First-principles data

Calculations on Y2C electride (space group R-3m) (no spin) with r2SCAN meta-GGA yield a crystallographic density Dx of 4.54 g cm⁻³, a cohesive energy of 5.70 eV atom⁻¹ and a DOS at the Fermi level of 0.901 per eV per atom.
With r2SCAN meta-GGA, we obtain for Sr11GeV24O72 (space group Pm) a crystallographic density Dx of 4.20 g cm⁻³, an energy relative to competing phases of 20 meV/atom and a cohesive energy of 5.92 eV atom⁻¹.
With r2SCAN meta-GGA, we obtain for CsCl-type CoGa a crystallographic density Dx of 9.17 g cm⁻³, an energy relative to competing phases of -13 meV/atom, a cohesive energy of 3.97 eV atom⁻¹ and a DOS at the Fermi level of 0.31 per eV per atom.
Calculations on L12 YAl3 with r2SCAN meta-GGA yield a crystallographic density Dx of 3.70 g cm⁻³, a cohesive energy of 4.17 eV atom⁻¹ and a DOS at the Fermi level of 0.275 per eV per atom. As measured, YAl3 (phase not stated) has a density of 3.613 g/cm³ (X-ray density).
With r2SCAN meta-GGA, we obtain for Sm6NpO12 (space group R-3) a crystallographic density Dx of 7.74 g cm⁻³ and an energy relative to competing phases of -94 meV/atom.
Calculations on HfPd4In3 (space group I4/mmm) with r2SCAN meta-GGA yield a crystallographic density Dx of 11.23 g cm⁻³, an energy relative to competing phases of 17 meV/atom, a cohesive energy of 4.40 eV atom⁻¹ and a DOS at the Fermi level of 0.23 per eV per atom.
Calculations on Tb3Si2S8I (space group C2/c) with r2SCAN meta-GGA yield a crystallographic density Dx of 4.81 g cm⁻³ and an energy relative to competing phases of 13 meV/atom. Experimentally, it has a density of 4.858 g/cm³ (single crystal, calculated from X-ray cell).
With r2SCAN+rVV10, we obtain for GdRh3B2 (space group P6/mmm) a crystallographic density Dx of 10.35 g cm⁻³, an energy relative to competing phases of -8 meV/atom, a cohesive energy of 6.48 eV atom⁻¹ and a DOS at the Fermi level of 0.49 per eV per atom.
Calculations on Ta24W7Mo (space group Fm-3m) with r2SCAN meta-GGA yield a crystallographic density Dx of 17.11 g cm⁻³, an energy relative to competing phases of 28 meV/atom, a cohesive energy of 7.93 eV atom⁻¹ and a DOS at the Fermi level of 1.02 per eV per atom.
With HSE06 hybrid DFT, we obtain for LaGdO2 (space group R-3m) a crystallographic density Dx of 8.57 g cm⁻³ and an energy relative to competing phases of 102 meV/atom.
With r2SCAN meta-GGA, we obtain for marcasite-type RuAs2 (space group Pnnm) a crystallographic density Dx of 8.24 g cm⁻³, an energy relative to competing phases of -139 meV/atom and a cohesive energy of 4.46 eV atom⁻¹. In experiments on it, the density is 8.364 g/cm³ (loellingite, 298 K).
Calculations on L12 Pt3Cu (space group Pm-3m) with r2SCAN+rVV10 yield a crystallographic density Dx of 18.90 g cm⁻³, an energy relative to competing phases of -17 meV/atom, a cohesive energy of 5.76 eV atom⁻¹ and a DOS at the Fermi level of 0.78 per eV per atom.
With r2SCAN meta-GGA, we obtain for Na2PtH2F8 (space group C2/m) a crystallographic density Dx of 4.42 g cm⁻³, an energy relative to competing phases of -10 meV/atom and a cohesive energy of 3.62 eV atom⁻¹.
Calculations on BiBO3 (space group P2_1/c) with r2SCAN+rVV10 yield a crystallographic density Dx of 6.91 g cm⁻³, an energy relative to competing phases of 11 meV/atom and a cohesive energy of 5.47 eV atom⁻¹.
With DFT (PBEsol), we obtain for AgNb2Te4 (space group C2/m) a crystallographic density Dx of 7.86 g cm⁻³, an energy relative to competing phases of 44 meV/atom and a DOS at the Fermi level of 0.53 per eV per atom.
With r2SCAN meta-GGA, we obtain for Ti3Rh2Cd3 (space group P4/mmm) a crystallographic density Dx of 8.23 g cm⁻³, an energy relative to competing phases of 29 meV/atom, a cohesive energy of 3.93 eV atom⁻¹ and a DOS at the Fermi level of 0.44 per eV per atom.